Q: What does AMSET without the carriers' screening of phonons (r2SCAN's bands fitted to HSE06's, with spin-orbit coupling) give for Cu2MgSiSe4 [Pmn2_1]?
A: The n-type carrier mobility at 600 K computed with AMSET is 177 cm² V⁻¹ s⁻¹, the AMSET-calculated power factor (PF) at 600 K, maximised over electron concentration is 5.8 μW/(cm K²), the n-type Seebeck coefficient S (10¹⁹ cm⁻³, 600 K, AMSET) is -180 uV/K, the zT_max (n-type, 600 K, assumed κ_lat) is 0.29, the μ_e (AMSET, 600 K, second-best axis) is 184 cm² V⁻¹ s⁻¹ and the intrinsic electron–polar-phonon scattering rate at 600 K is 44.8 per ps.

Q: What does DFT (r2SCAN) give for a ZrNb2C2(0001) slab [R-3m]?
A: The workfunction is 4.62 eV.

Task: estimate the DFT (r2SCAN) result for Mg2GeSiN4 [Pc] (temperature: 300).
Answer: r2SCAN Boltzmann-transport lattice thermal conductivity κ_l along the best-conducting direction at 300 K 58.57 W/m-K, isotope-pure κ_ph at T = 300 K, averaged over directions (BTE, r2SCAN) 59.90 W/m-K, relative weight of four-phonon processes in the scattering of heat-conducting phonons at 300 K (r2SCAN Boltzmann transport) 1.7 %, r2SCAN BTE mean free path Λ_50 at 50% thermal conductivity accumulation at 300 K 274.1 nm, lattice contribution to the thermal conductivity along a at 300 K (Boltzmann transport, r2SCAN functional) 57.67 W/m-K and BTE-calculated b-direction phonon thermal conductivity κ_ph at 300 K in r2SCAN 51.75 W/m-K

Q: What does r2SCAN+U give for Mg2VF6 [P4_2/mnm]?
A: The ΔE_f is -3.56 eV atom⁻¹.

Task: estimate the r2SCAN+rVV10 result for Pb2IClF2 [P4mm].
Answer: volume per atom 23.1 Å^3/atom

Q: What does DFT (r2SCAN) give for a Nb5AlSn2(310) slab [I4/mcm]?
A: The surface energy is 2.13 J/m^2.

Task: estimate the r2SCAN+rVV10 result for a Sr4Cu2O7(110) slab [Cmmm] (remark: may be polar).
Answer: surface energy 1.30 J/m^2

Task: estimate the DFT (r2SCAN) result for TaWSi4 [P4/mmm].
Answer: incompressibility 213 GPa